{"formula": "AlKTe2", "sg": "I4/mcm", "case": "+2% biaxial strain in the (001) plane", "xc": "DFT (PBEsol)", "volume [Å³ per atom]": 32.3}